Simulation summary

Crystal & Space group & Functional & V(300 K) from PBEsol including phonons [A^3/atom] \\
\hline
Ca3ErGa2 & Pmc21 & PBEsol, at 300 K with vibrations & 27.11 \\